Task: estimate the r2SCAN+rVV10 result for bis(ethylcyclopentadienyl)ruthenium adsorbed on a full inhibitor layer of aniline (bound by aniline → C6H6N* + ½ H2; 3.9 per nm²), less one molecule per cell, on 0.50 ML O/Mo(110) in the (2×1) phase (3-fold hollow sites) (surface cell area 1.82 nm²) (remark: not checked against measurements).
Answer: ΔE$_{ads}$ for the molecularly adsorbed state (negative = stable) -0.81 eV

Q: What does r2SCAN+rVV10 give for the reaction RuCp2 → Ru(C5H5)* + C5H5* (RuCp2 = bis(cyclopentadienyl)ruthenium) on bare Ir(111) surface (surface cell area 1.02 nm²) (remark: this method missed its lab check on barriers; from a constrained structure, not a true saddle)?
A: The E$_{TS}$ relative to the separated reactants is -0.73 eV.

Task: estimate the transition-state theory on rev-vdW-DF2//r2SCAN+rVV10 result for the reaction N-H* + HfCp(NMe2)3 → N-Hf(C5H5)(NMe2)2* + HNMe2 (HfCp(NMe2)3 = (cyclopentadienyl)tris(dimethylamido)hafnium) on β-Si3N4(0001) with 6.0 Si-H and 6.0 NH per nm² (1.50 nm² cell, gas at 10 Pa) (remark: this method missed its lab check on sticking probabilities).
Answer: lg(r$_{net}$ / s⁻¹) per site, competing pathways excluded, T = 150 °C -18.6, lg(r$_{net}$ / s⁻¹) per site, competing pathways excluded, T = 250 °C -16.1, lg(r$_{net}$ / s⁻¹) per site, competing pathways excluded, T = 350 °C -14.4 and lg(r$_{net}$ / s⁻¹) per site, competing pathways excluded, T = 450 °C -13.2

Task: estimate the transition-state theory on rev-vdW-DF2//r2SCAN+rVV10 result for the reaction [C4H9S]* + Mo(CO)6 → [C4H9S]Mo(CO)5* + CO at a full inhibitor layer of butanethiol (bound by BuSH → C4H9S* + ½ H2; 5.6 per nm²) on bare TiN(100) (1.78 nm² cell, gas at 10 Pa) (remark: not checked against measurements; from a constrained structure, not a true saddle; its electronic state is in doubt; the final products' energy is unknown; the reference layer relaxed to a lower form; with estimated vibrations).
Answer: lg(r$_{net}$ / s⁻¹) per site, competing pathways excluded, T = 150 °C -63.8, lg(r$_{net}$ / s⁻¹) per site, competing pathways excluded, T = 250 °C -52.0 and lg(r$_{net}$ / s⁻¹) per site, competing pathways excluded, T = 350 °C -43.9

Task: estimate the r2SCAN+rVV10 result for the reaction AlCl3 → AlCl2* + Cl* at a full inhibitor layer of butanethiol (bound by BuSH → C4H9S* + ½ H2; 6.1 per nm²) on bare W(110) (1.48 nm² cell) (remark: not checked against measurements; the inhibitors move aside, over an unknown barrier).
Answer: energy of the adsorbed products relative to the separated reactants 0.12 eV

Task: estimate the HSE06-D3(BJ)//r2SCAN+rVV10 result for the reaction O-H* + MoO2Cl2 → O-MoO2Cl* + HCl at a full inhibitor layer of pyridine (bound by pyridine → C5H4N* + H*; 2.0 per nm²), less one molecule per cell, on amorphous MoO$_3$ with an OH density of 4.1 nm⁻², as a model of native Mo oxide (surface cell area 1.46 nm²) (remark: not checked against measurements; one patch of a glass that a learned potential made).
Answer: overall reaction energy, separated reactants to separated products -0.46 eV

Task: estimate the transition-state theory on r2SCAN+rVV10 result for the reaction [C4H12NSi]* + Mo(MeCp)(CO)2(NO) → [C4H12NSi]Mo(MeCp)(CO)(NO)* + CO (Mo(MeCp)(CO)2(NO) = dicarbonyl(methylcyclopentadienyl)(nitrosyl)molybdenum) at a full inhibitor layer of bis(dimethylamino)dimethylsilane (bound by SiMe2(NMe2)2 + H* → SiC4H12N* + C2H7N; 2.1 per nm²), less one molecule per cell, on amorphous SiO2 with 4.1 OH per nm² (1.45 nm² cell, gas at 10 Pa) (remark: not checked against measurements; an unconfirmed saddle; one patch of a glass that a learned potential made; the reference layer relaxed to a lower form; the slab has a lower form; with estimated vibrations).
Answer: lg(r$_{net}$ / s⁻¹) per site, competing pathways excluded, T = 150 °C -19.9, lg(r$_{net}$ / s⁻¹) per site, competing pathways excluded, T = 250 °C -16.5 and lg(r$_{net}$ / s⁻¹) per site, competing pathways excluded, T = 350 °C -14.2

Task: estimate the rev-vdW-DF2//r2SCAN+rVV10 result for the reaction HfCp2Cl2 → Hf(C5H5)Cl2* + C5H5* (with further changes of bonds; HfCp2Cl2 = dichlorobis(cyclopentadienyl)hafnium) on disordered RuO2 layer on Ru(0001), with 3.8 OH per nm² (a model of ruthenium's native oxide) (1.57 nm² cell) (remark: r2SCAN+rVV10 missed its lab check on barriers; a lower path may exist; includes a rearrangement of the surface; its electronic state is in doubt; one patch of a glass that a learned potential made; other bonds change too).
Answer: activation energy from the adsorbed state 1.04 eV

Q: What does optB88-vdW//r2SCAN+rVV10 give for the reaction MoO2(acac)2 → C10H13MoO6* + H* (by C-H scission, with the H going to the surface's N; MoO2(acac)2 = bis(acetylacetonato)dioxomolybdenum) on bare cubic TaN(100), distorted (1.54 nm² cell) (remark: not checked against measurements; a structure isn't fully relaxed; its electronic state is in doubt; other bonds change too; the ideal slab's distortion is peculiar to this cell)?
A: The energy of the adsorbed products relative to the separated reactants is -7.03 eV.

Q: What does r2SCAN+rVV10 give for the reaction O-H* + InCp → O-In* + CpH (InCp = (cyclopentadienyl)indium) at a full inhibitor layer of (dimethylamino)trimethylsilane (bound by SiMe3(NMe2) + H* → SiC3H9* + C2H7N; 2.5 per nm²) on amorphous HfO$_2$ with 6.7 OH/nm² (surface cell area 1.19 nm²) (remark: one patch of a glass that a learned potential made)?
A: The reacting H···C separation at the transition state is 1.43 Å, the reacting In···O separation at the transition state is 2.46 Å, the reacting O···H separation at the transition state is 1.24 Å, the shortest of the 5 reacting In–C distances at the transition state is 2.90 Å and the longest of 5 reacting In–C distances in the TS geometry is 3.74 Å.

Task: estimate the optB88-vdW//r2SCAN+rVV10 result for tris(acetylacetonato)ruthenium adsorbed on amorphous Al2O3 with 7.2 OH per nm² (2.22 nm² cell) (remark: not checked against measurements; a lower, reacted state exists; one patch of a glass that a learned potential made; the slab has a lower form).
Answer: ΔE$_{ads}$ for the molecularly adsorbed state (negative = stable) -1.82 eV

Q: What does transition-state theory on r2SCAN+rVV10 give for the reaction [C4H9S]* + Si(NCO)4 → NCO* + [C4H9S]Si(NCO)3 at a full inhibitor layer of butanethiol (bound by BuSH → C4H9S* + ½ H2; 6.1 per nm²) on bare Cu(111) (1.48 nm² cell, gas at 10 Pa) (remark: not checked against measurements; a surface atom is drawn up, over an unknown barrier; an inhibitor lifts off the surface, over an unknown barrier; from a constrained structure, not a true saddle; the final products' energy is unknown; with estimated vibrations)?
A: The lg(r$_{net}$ / s⁻¹) per site, competing pathways excluded, T = 150 °C is -50.4, the lg(r$_{net}$ / s⁻¹) per site, competing pathways excluded, T = 250 °C is -41.2 and the lg(r$_{net}$ / s⁻¹) per site, competing pathways excluded, T = 350 °C is -34.9.

Task: estimate the transition-state theory on rev-vdW-DF2//r2SCAN+rVV10 result for the reaction MoOCl4 → MoCl4* + O* on bare Rh(111) surface (supercell area 0.99 nm², p$_{gas}$ = 10 Pa) (remark: this method missed its lab check on sticking probabilities; a lower path may exist; a lower, reacted state exists; its electronic state is in doubt; r2SCAN+rVV10's magnetism here may be an artefact; the product can fall back, so it assumes a further step that takes 1 s; with estimated vibrations).
Answer: lg(r$_{net}$ / s⁻¹) per site, competing pathways excluded, T = 150 °C -5.0, lg(r$_{net}$ / s⁻¹) per site, competing pathways excluded, T = 250 °C -4.0, lg(r$_{net}$ / s⁻¹) per site, competing pathways excluded, T = 350 °C -3.4 and lg(r$_{net}$ / s⁻¹) per site, competing pathways excluded, T = 450 °C -3.0

Q: What does r2SCAN+rVV10 give for MoO2Cl2 adsorbed on a full inhibitor layer of (dimethylamino)trimethylsilane (bound by SiMe3(NMe2) → SiC5H14N* + ½ H2; 2.0 per nm²), less one molecule per cell, on bare W$_2$N(001) (tetragonal, β-Mo$_2$N-type) (surface cell area 1.46 nm²) (remark: not checked against measurements; a better pose may have been missed; its electronic state is in doubt; the slab has a lower form)?
A: The ΔE$_{ads}$ for the molecularly adsorbed state (negative = stable) is -6.07 eV.

Task: estimate the transition-state theory on optB88-vdW//r2SCAN+rVV10 result for the reaction SiCl4 → SiCl3* + Cl* (opening one of the surface's Si-Ge bonds) on Cl-covered Si$_{0.5}$Ge$_{0.5}$(100)-(2×1) in which both atoms of every dimer carry one Cl each (supercell area 1.22 nm², p$_{gas}$ = 10 Pa) (remark: r2SCAN+rVV10 missed its lab check on sticking probabilities; one random arrangement of the alloy).
Answer: Arrhenius activation energy referenced to the adsorbed state at 250 °C 2.79 eV, base-10 logarithm of the unimolecular rate constant from the adsorbed state in s⁻¹ at 250 °C -14.7, log10(k$_{rev}$/s⁻¹) at 250 °C 0.9 and log10 of forward reaction events per site per second at 250 °C, disregarding the reverse reaction -23.4

Q: What does r2SCAN+rVV10 give for bis(ethylcyclopentadienyl)ruthenium adsorbed on a full inhibitor layer of aniline (bound by aniline → C6H6N* + ½ H2; 4.0 per nm²) on Ru(0001) + (2×2)-O_hcp at θ = 1/4 (surface cell area 1.76 nm²) (remark: not checked against measurements)?
A: The ΔE$_{ads}$ for the molecularly adsorbed state (negative = stable) is -0.71 eV.

Task: estimate the transition-state theory on optB88-vdW//r2SCAN+rVV10 result for dicarbonyl(methylcyclopentadienyl)(nitrosyl)molybdenum adsorbed on amorphous Ta$_2$O$_5$ with 4.7 OH/nm² (surface cell area 1.27 nm²) (remark: not checked against measurements; one patch of a glass that a learned potential made; the slab has a lower form).
Answer: Arrhenius E$_{des}$ for intact molecular desorption at 250 °C 1.33 eV, 150 °C rate constant for desorption as the intact molecule, as log10(k/s⁻¹) 3.1, 250 °C rate constant for desorption as the intact molecule, as log10(k/s⁻¹) 6.2, 350 °C rate constant for desorption as the intact molecule, as log10(k/s⁻¹) 8.2 and 450 °C rate constant for desorption as the intact molecule, as log10(k/s⁻¹) 9.7

Task: estimate the transition-state theory on r2SCAN+rVV10 result for the reaction [C2H6N]* + Ru(tmm)(CO)3 → [C2H6N]Ru(tmm)(CO)2* + CO (Ru(tmm)(CO)3 = tricarbonyl(trimethylenemethane)ruthenium) at a full inhibitor layer of bis(dimethylamino)dimethylsilane (bound by SiMe2(NMe2)2 → SiC4H12N* + C2H6N*; 1.3 per nm²) on bare C54-TiSi2(001) (1.57 nm² cell, gas at 10 Pa) (remark: not checked against measurements; a higher saddle may lie on the way; from a constrained structure, not a true saddle; the constraint may raise the top; the slab has a lower form; the true top may be higher; with estimated vibrations).
Answer: lg(r$_{net}$ / s⁻¹) per site, competing pathways excluded, T = 150 °C -36.2 and lg(r$_{net}$ / s⁻¹) per site, competing pathways excluded, T = 250 °C -27.0

Q: What does transition-state theory on r2SCAN+rVV10 (no better than guessing on published processes) give for the initial uptake of tricarbonyl(cycloheptatriene)molybdenum with no inhibitor on bare Mo(110) versus amorphous HfO2 with 6.7 OH per nm² (precursor at 10 Pa) (remark: this method missed its lab check on sticking probabilities; first steps on ideal surfaces, not a film's selectivity; one patch of a glass that a learned potential made; this approach missed its lab check on selectivity; uptake on HfO2 may be too low; uptake on Mo(110) may be too high)?
A: The log10 uptake rate on Mo(110) minus log10 uptake rate on HfO$_2$ at 250 °C is 11.1 and the log10 uptake rate on Mo(110) minus log10 uptake rate on HfO$_2$ at 350 °C is 10.3.

Q: What does transition-state theory on r2SCAN+rVV10 give for the reaction Ru(tmm)(CO)3 → Ru(tmm)(CO)2* + CO* (Ru(tmm)(CO)3 = tricarbonyl(trimethylenemethane)ruthenium) at a full inhibitor layer of butanethiol (bound by BuSH → C4H9S* + H*; 4.4 per nm²) on NiSi(010) without adsorbates, in the Pnma convention that takes b as the shortest axis (supercell area 1.13 nm², p$_{gas}$ = 10 Pa) (remark: not checked against measurements; the slab has a lower form; with estimated vibrations)?
A: The log10(A / s⁻¹) for the reaction from the adsorbed state at 250 °C is 10.9 and the base-10 logarithm of the unimolecular rate constant from the adsorbed state in s⁻¹ at 250 °C is -10.3.

Task: estimate the rev-vdW-DF2//r2SCAN+rVV10 result for H2 adsorbed on amorphous WO3 with 4.1 OH per nm² (a model of tungsten's native oxide), carrying the product of O-H* + Ru(acac)3 → O-Ru(acac)2* + Hacac (surface cell area 1.46 nm²) (remark: not checked against measurements; one patch of a glass that a learned potential made; the precursor's own reaction is doubtful).
Answer: ΔE$_{ads}$ for the molecularly adsorbed state (negative = stable) -0.08 eV

Task: estimate the transition-state theory on r2SCAN+rVV10 result for the reaction C2H5O* + H2O → EtOH + OH* at a full inhibitor layer of ethanol (bound by EtOH + OH* → C2H5O* + H2O; 5.7 per nm²) on wurtzite-type CoO(0001) surface with a bridging OH coverage of 5.7 nm⁻² (model of the native oxide of Co) (supercell area 1.40 nm², p$_{gas}$ = 10 Pa) (remark: this method missed its lab check on layers' densities and losses; the reference surface relaxed to a lower form).
Answer: log10(k$_{rev}$/s⁻¹) at 250 °C 11.2, k$_B$ T² d ln k$_{des}$/dT for the gaseous product at 250 °C 0.62 eV, log10 of the pre-exponential factor for product desorption in s⁻¹ at 250 °C 17.5, log10 k$_{des}$ (k$_{des}$ in s⁻¹) for the gaseous product at 250 °C 11.5 and log10 γ (γ = reaction probability per collision) at 250 °C -2.0

Task: estimate the optB88-vdW//r2SCAN+rVV10 result for the reaction Hf(NMe2)4 → Hf(NMe2)3* + NMe2* (Hf(NMe2)4 = tetrakis(dimethylamido)hafnium) at a full inhibitor layer of (dimethylamino)trimethylsilane (bound by SiMe3(NMe2) + H* → SiC3H9* + C2H7N; 2.8 per nm²) on hydroxylated (0001) surface of wurtzite ZnO with 5.6 bridging OH groups per nm² (surface cell area 1.44 nm²) (remark: not checked against measurements; in the adsorbed product the ligand only bridges to the surface; the polar slab has an unscreened field).
Answer: energy of the adsorbed products relative to the separated reactants 0.93 eV

Task: estimate the optB88-vdW//r2SCAN+rVV10 result for the reaction [C4H9O3P]H* + MoCl5 → [C4H9O3P]MoCl4* + HCl at a full inhibitor layer of butylphosphonic acid (bound by BuPO3H2 → PC4H10O3* + ½ H2; 4.8 per nm²) on bare Pt(111) surface (surface cell area 1.67 nm²) (remark: not checked against measurements; from a constrained structure, not a true saddle; the products lie above the transition state).
Answer: E$_{TS}$ relative to the separated reactants -0.37 eV

Q: What does transition-state theory on optB88-vdW//r2SCAN+rVV10 give for the reaction MoCl5 → MoCl4* + Cl* at a full inhibitor layer of aniline (bound by aniline → C6H6N* + ½ H2; 2.4 per nm²) on bare Ta(110) surface (supercell area 1.23 nm², p$_{gas}$ = 10 Pa) (remark: not checked against measurements; the adsorbed precursor is ionized, so this holds only at about one per cell; with estimated vibrations)?
A: The log10 of forward reaction events per site per second at 400 °C, disregarding the reverse reaction is 4.1.

Task: estimate the rev-vdW-DF2//r2SCAN+rVV10 result for the reaction Ge-H* + Si2H6 → Ge-SiH2(SiH3)* + H2 on H-passivated Ge(100)-2×1 with each dimer atom bonded to one H (surface cell area 1.28 nm²) (remark: r2SCAN+rVV10 missed its lab check on barriers; other bonds change too).
Answer: activation energy from the adsorbed state 1.51 eV and E$_{TS}$ relative to the separated reactants 1.17 eV

Task: estimate the transition-state theory on optB88-vdW//r2SCAN+rVV10 result for methoxo(methyl)bis(methylcyclopentadienyl)hafnium adsorbed on bare NiAl(110) (0.92 nm² cell, gas at 10 Pa) (remark: not checked against measurements).
Answer: log₁₀ of the equilibrium fractional surface coverage of the undissociated molecule at 250 °C, reactions excluded -4.3

Q: What does transition-state theory on r2SCAN+rVV10 (no better than guessing on published processes) give for the initial uptake of tricarbonyl(trimethylenemethane)ruthenium with no inhibitor on bare Ru(0001) versus hydroxylated hexagonal La2O3(0001), with 10.0 OH per nm² (precursor partial pressure 10 Pa) (remark: this method missed its lab check on sticking probabilities; first steps on ideal surfaces, not a film's selectivity; the limits are for a further step that takes 1 s or no time; the slab has a lower form; this approach missed its lab check on selectivity; uptake on Ru(0001) may be too high)?
A: The lower limit of log10 r$_{uptake}$(Ru(0001)) − log10 r$_{uptake}$(La$_2$O$_3$) at 250 °C is 4.2, the lower limit of log10 r$_{uptake}$(Ru(0001)) − log10 r$_{uptake}$(La$_2$O$_3$) at 350 °C is 4.4, the upper estimate of log10 of the uptake rate on Ru(0001) relative to La$_2$O$_3$ at 250 °C is 7.4 and the upper estimate of log10 of the uptake rate on Ru(0001) relative to La$_2$O$_3$ at 350 °C is 9.3.